Computed values

harmonic transition-state theory on rev-vdW-DF2 gives the reaction Rh(EtCp)(cod)* → Rh(EtCp)* + cod* on Rh(111) precovered with 7.6 O per nm² (1.57 nm² cell, cod: 1,5-cyclooctadiene) (remark: this method missed its lab check on clean surfaces' barriers; includes a transfer of charge that depends on the cell, and is probably overstated; the layer has a lower arrangement that the search missed; the search may have missed a lower arrangement of the layer; the path may rise further; only an estimate, as no saddle converged; may be too fast, as any rise to the separated fragments isn't counted) a decadic logarithm of the forward rate coefficient in s⁻¹ at 200 °C of -0.9, a decadic logarithm of the forward rate coefficient in s⁻¹ at 300 °C of 1.6 and a decadic logarithm of the forward rate coefficient in s⁻¹ at 400 °C of 3.3.
RPBE predicts that Ti-for-W substitution at the CSL interface of tetragonal WSi2(110) and TiN(111) (N-terminated) (Γ = 1/0.71 atoms/nm², 4:9 interface supercell, twisted by 0.2°, TiN lattice strained 1.2% and 0.4%) (remark: the same calculation in r2SCAN missed its lab check; an idealized interface, with no sites tried inside the TiN; the fracture surfaces are metastable) has a Rice-Wang change in work of separation per solute atom, solute on the TiN fracture surface (negative if embrittling) of -1.68 eV.
RPBE predicts that interstitial B at the coincidence interface of Si-terminated CoSi2(111) with bcc Ta(110) (A = 1.22 nm² per solute, coincidence lattice of 5:8 surface meshes, azimuthal rotation 24.7°, Ta strained by 0.5% and -1.5%) (remark: the same calculation in r2SCAN missed its lab check; an idealized interface, with no sites tried inside the Ta; it's nearly two separate defects in one place; on the faces it's nearly two separate defects; the conductor would break within itself first) has a Rice-Wang change in work of separation per solute atom, solute on the CoSi2 fracture surface (negative if embrittling) of 0.10 eV.
r2SCAN+rVV10 predicts that the reaction PCl3(g) → PCl2* + Cl* (dissociative adsorption) at two bonded surface atoms (bare Ge and bare Ge) on Ge(110) surface with all other surface sites capped by H (surface supercell of 1.36 nm²) (remark: this method missed its lab check on barriers; a lower path may exist) has a forward reaction barrier from the adsorbed state of 0.41 eV, an apparent activation energy (TS relative to the separated reactants) of -0.18 eV, a reverse activation energy of 2.10 eV and an overall barrier height, largest energy difference between any state and a later, higher one of 0.41 eV.
r2SCAN ΔSCF on r2SCAN+rVV10 geometries predicts that a Si atom (in a molecule with no bond to the surface; bonded to 4 C) of intact adsorbed SiMe4 on bare amorphous InGaZnO4 (coverage 0.86 per nm²) (remark: its lab check passed, but had no case like this; one small patch, and a learned potential made the glass) has a BE(Si 2p3/2) relative to E_vac of the surface prior to adsorption (single-line experimental calibration) of 106.19 eV.
DD-PBE0 on HSE06 geometries gives Pb_Ga in wurtzite gallium(III) nitride (charge 0, spin 1/2, about C3v symmetry, nucleus: Ga with 4 N at 1.93 to 1.95 Å, 6.78 Å from the atom with the most spin, mean of 6 alike) (remark: the isotropic part lacks core polarization) an isotropic hf interaction constant a of ⁶⁹Ga of 8.19 MHz and a dipolar hyperfine coupling T(⁶⁹Ga) (A∥ = A_iso + 2T) of 0.38 MHz.
rev-vdW-DF2 predicts that Ti_3 on single-layer MoSe2 (lowest-energy isomer identified, without surface reaction) (remark: the same calculation in r2SCAN+rVV10 missed its lab check; rests on an intact structure that is metastable against reacting with the surface) has a binding energy per atom relative to isolated adatoms (positive = bound) of 1.37 eV, a dissociation energy for loss of one atom as an isolated adatom of 2.89 eV, an energy per atom above the bulk-metal reference of 1.83 eV and a mean adsorption energy per atom relative to free atoms (positive = exothermic) of 3.55 eV.
PBEsol molecular dynamics predicts that one impact of a neutral 25 eV Kr atom on Si0.5Ge0.5(100)-(2×1), with one Cl on each dimer atom (incident along the normal, on a line that passes 0.53 Å from Cl 2.0 Å above the top and 1.22 Å from Ge at the top, slab at 0 K) (remark: not checked against measurements; one trajectory, not a mean) has a N_broken, slab bonds still broken between remaining atoms after relaxing of 6 and a bond formation count in the slab between the remaining atoms, after relaxing of 11.
optB88-vdW//rev-vdW-DF2 predicts that Al(C2H5)3 adsorbed on Al-terminated θ-CuAl2(001) precovered with 3.3 (Cp) per nm² (A = 1.83 nm²) (remark: a rough estimate, and no saddle; the path's top lies elsewhere) has a penetration energy of the molecule through the preadsorbed layer vs. gas phase of 0.64 eV.
r2SCAN with half a core hole predicts that an O atom (of a hydroxyl; neighbours Ga at 1.88 Å (which has 4 O), Zn at 2.07 Å (5 O), Zn at 2.27 Å (5 O); H at 1.001 Å; 1.0 Å from the defect) at interstitial H (charge +1; as a hydroxyl; nearest metals Ga at 2.2 Å, Zn at 2.4 Å, Zn at 2.5 Å, Zn at 2.6 Å and Ga at 2.7 Å) in amorphous Ga-Zn-O with Ga:Zn = 1:1 (1 eV broadening applied, energy calibrant: measured ZnO peak) (remark: such values missed their lab check; a learned potential made the glass) has an O K-edge absorption onset at a cross section of 0.25 Mb of 534.09 eV, an E_centroid (O K-edge XAS, 528–548 eV) of 540.22 eV and an energy of the absorption maximum in the single-peaked O K-edge spectrum of 539.5 eV.
rev-vdW-DF2 predicts that a lone vanadium adatom on monolayer MoTe2 (remark: the same calculation in r2SCAN+rVV10 missed its lab check on metal adatoms; a closer site of lower spin may have been missed) has an atomic adsorption energy with respect to the isolated atom (negative means binding) of -2.011 eV.
transition-state theory on RPBE with r2SCAN+rVV10's prefactor predicts that Al adatom (single) on Al(111), top layer Al_3Mg in composition (remark: not checked against measurements; the added element's arrangement is assumed) has an adatom hop rate per path along the easy diffusion direction at 25 °C of 190 s⁻¹, an adatom hop rate per path along the easy diffusion direction at 100 °C of 28000 s⁻¹, an adatom hop rate per path along the easy diffusion direction at 250 °C of 7.9e+06 s⁻¹ and an adatom hop rate per path along the easy diffusion direction at 400 °C of 1.8e+08 s⁻¹.